Computed values

We ran RPBE//r2SCAN+rVV10 on the reaction H2(g) + Cl* → H* + HCl(g) (exchange with a surface group; the two bonds swap partners) at a surface Si atom on Si(110)-Cl surface (cell cross-section 1.25 nm² parallel to the surface) (remark: not checked against measurements; a higher saddle may lie on the way; includes the strain of a crowded layer) and found that its activation barrier (from the adsorbed state) is 1.99 eV, its transition-state energy (relative to the separated reactants) is 2.01 eV and its reverse barrier (from the adsorbed products) is 2.10 eV.
When the reaction SiH4(g) → SiH3* + H* (dissociative adsorption; SiH3 goes to the Ge atom and H to the Si atom) at two bonded surface atoms (bare Si and bare Ge) on H/Si(110) surface, H-covered everywhere but the reaction site (cell cross-section 1.25 nm² parallel to the surface) is calculated with r2SCAN+rVV10 (remark: this method missed its lab check on barriers), the activation barrier (from the adsorbed state) is 0.41 eV, the transition-state energy (relative to the separated reactants) is 0.05 eV, the reverse barrier is 2.11 eV and the overall barrier (largest rise from any state to a later one) is 0.41 eV.
We ran ωB97M-V//r2SCAN+rVV10 with a CCSD(T) cluster correction on the reaction O-SiH3* + H2O → O-SiH2(OH)* + H2 (co-reactant's ligand exchange; following O-H* + SiH3(NiPr2) → O-SiH3* + HNiPr2; the grafted Si is bonded to one O of the surface) on α-cristobalite SiO2(101) with 4.9 single silanols per nm² (1.63 nm² cell) (remark: r2SCAN+rVV10 missed its lab check on barriers) and found that its activation barrier (from the adsorbed state) is 1.55 eV, its transition-state energy (relative to the separated reactants) is 0.91 eV and its reverse barrier (from the adsorbed products) is 2.29 eV.
When the etch step (*N)2SiF2 + COF2(g) → (*N)SiF3 + *N(COF) (COF2 breaking the Si-N back bond; once the site has reacted with 1 HF) on a-Si$_{3}$N$_{4}$ (4.3 F nm⁻², 4.3 NH nm⁻²) (at the silicon atom that originally has 1.58 and 1.58 Å Si-F bonds and 1.72 and 1.74 Å Si-N bonds, losing the 1.72 Å bond, 1.16 nm² per cell) is calculated with HSE06-D3(BJ)//r2SCAN+rVV10 (remark: r2SCAN+rVV10 missed its lab check on barriers; its edge-sharing tetrahedra may be unusually reactive; one patch of a glass that a learned potential made; one site of one small amorphous model; the surface is metastable, as it has a lower form), the activation barrier (from the adsorbed state) is 1.12 eV, the transition-state energy (relative to the separated reactants) is 0.72 eV, the reverse barrier is 1.82 eV and the overall barrier (largest rise from any state to a later one) is 1.12 eV.